1. KCdCl2Br in P4/mmm: PBEsol (remark: without LO-TO splitting) highest zone-center phonon 253 cm⁻¹